TiTa2VC3 (titanium tantalum vanadium carbide) (R3m) was studied in PET-OMat-S (machine-learned potential) (remark: without LO-TO splitting), where its highest optical phonon frequency at Γ equals 704 cm⁻¹.

gamma-TiAl (+2.25% strain along [110], no Poisson relaxation) was studied in MACE-MPA-0 (machine-learned potential) (remark: without LO-TO splitting), where its highest optical phonon frequency at Γ equals 263 cm⁻¹.